ZnMn in #221, (110) face, d_slab = 12.5 Å | DFT (PBEsol) | mean distance to the nearest neighbour: 2.548 Å | distance between the film's outermost nuclei: 10.74 Å | shortest distance between two atoms: 2.538 Å
Sn4S5Te2Se, two-dimensional (2D) nanosheet | DFT (PBE) | mean distance to the nearest neighbour: 2.668 Å | height between the outermost atoms: 3.575 Å | lattice constant a: 3.810 Å | lattice constant b: 13.23 Å | mean distance from Se to its 3 nearest neighbours: 2.735 Å | mean distance from Te to its 3 nearest neighbours: 2.918 Å